Calculated properties

In6Au4Rb (P-6m2) by r2SCAN meta-GGA => N(EF) including spin-orbit coupling 0.30 per eV per atom
Pd5CrTe (P4/mmm) by r2SCAN meta-GGA => N(EF) including spin-orbit coupling 0.68 per eV per atom
BiMg5Sb2 (Immm) by r²SCAN+rVV10 => N(EF) including spin-orbit coupling 0.20 per eV per atom
TlSe2Cl6 (C2/c) by r²SCAN+rVV10 => N(EF) including spin-orbit coupling 0.24 per eV per atom
Bi2NiCe (P4/nmm) by r²SCAN+rVV10 => N(EF) including spin-orbit coupling 0.73 per eV per atom
Fe17Th2 (R-3m) by r2SCAN meta-GGA => N(EF) including spin-orbit coupling 0.63 per eV per atom
La4Sb3S (P2/c) by r²SCAN+rVV10 => N(EF) including spin-orbit coupling 0.30 per eV per atom
SnMn3C (Pm-3m) by r2SCAN meta-GGA => N(EF) including spin-orbit coupling 0.76 per eV per atom
BiPd2LaAs (P4/nmm) by r2SCAN meta-GGA => N(EF) including spin-orbit coupling 0.33 per eV per atom
ordered Mg0.75Zn0.25Pt3 (P4/mmm) by r2SCAN meta-GGA => N(EF) including spin-orbit coupling 0.97 per eV per atom, SOC-corrected cohesive energy 4.81 eV atom⁻¹
TlMn3C4O12 (R32) by r²SCAN+U => N(EF) including spin-orbit coupling 0.05 per eV per atom
Pt9PdY2 (P4/mmm) by r2SCAN meta-GGA => N(EF) including spin-orbit coupling 0.98 per eV per atom